With r²SCAN, we obtain for ZrZnGaAl [Pmmm] an electrons per atom (filled shells, Ga 4p) of 2.4, a band centre from the Fermi level (filled shells, Ga 4p) of -3.63 eV, an electrons per atom (filled shells, Al 3p) of 2.3 and a band centre from the Fermi level (filled shells, Al 3p) of -3.79 eV.

Calculations on CeAl [Cmcm] with r²SCAN yield an electrons per atom (filled shells, Ce 5d) of 2.3, a band centre from the Fermi level (filled shells, Ce 5d) of -1.64 eV, an electrons per atom (filled shells, Ce 4f) of 1.1, a band centre from the Fermi level (filled shells, Ce 4f) of -0.36 eV, an electrons per atom (filled shells, Al 3p) of 2.1 and a band centre from the Fermi level (filled shells, Al 3p) of -2.08 eV.

Calculations on Tl3Al2F9 [R-3c] with r²SCAN yield an electrons per atom (filled shells, Tl 6s) of 1.9, a band centre from the valence band top (filled shells, Tl 6s) of -1.33 eV, an electrons per atom (filled shells, Tl 6p) of 0.4, a band centre from the valence band top (filled shells, Tl 6p) of -2.99 eV, an electrons per atom (filled shells, Al 3p) of 0.5 and a band centre from the valence band top (filled shells, Al 3p) of -4.06 eV.

Calculations on Bi2TeSI2 [Pm] with r2SCAN+rVV10 yield an electrons per atom (filled shells, Bi 6s) of 2.0, a band centre from the valence band top (filled shells, Bi 6s) of -10.13 eV, an electrons per atom (filled shells, Bi 6p) of 2.4, an electrons per atom (filled shells, Te 5s) of 1.9, a band centre from the valence band top (filled shells, Te 5s) of -10.03 eV and an electrons per atom (filled shells, Te 5p) of 4.3.

With r2SCAN+rVV10, we obtain for C2H3ClCu2N4S [C2/c] an electrons per atom (filled shells, H 1s) of 0.6, a band centre from the valence band top (filled shells, H 1s) of -6.38 eV, an electrons per atom (filled shells, S 3p) of 3.8, a band centre from the valence band top (filled shells, S 3p) of -4.88 eV, an electrons per atom (filled shells, Cl 3p) of 5.6 and a band centre from the valence band top (filled shells, Cl 3p) of -4.01 eV.

Calculations on Ca3Ni4Si4N3 [I4/mmm] with r²SCAN yield an electrons per atom (filled shells, Ni 3d) of 8.9, a band centre from the Fermi level (filled shells, Ni 3d) of -2.71 eV, an electrons per atom (filled shells, Si 3p) of 2.6, a band centre from the Fermi level (filled shells, Si 3p) of -4.38 eV, an electrons per atom (filled shells, N 2p) of 4.6 and a band centre from the Fermi level (filled shells, N 2p) of -3.91 eV.

With r²SCAN, we obtain for Zr18Co5Sn4 [Pm] an electrons per atom (filled shells, Sn 5p) of 3.0 and a band centre from the Fermi level (filled shells, Sn 5p) of -2.74 eV.

With r2SCAN+rVV10, we obtain for RbCd2InBr6 [C2/c] an electrons per atom (filled shells, Rb 4p) of 6.0, a band centre from the valence band top (filled shells, Rb 4p) of -10.30 eV, an electrons per atom (filled shells, Cd 4d) of 10, a band centre from the valence band top (filled shells, Cd 4d) of -8.28 eV, an electrons per atom (filled shells, In 5s) of 1.9 and a band centre from the valence band top (filled shells, In 5s) of -2.34 eV.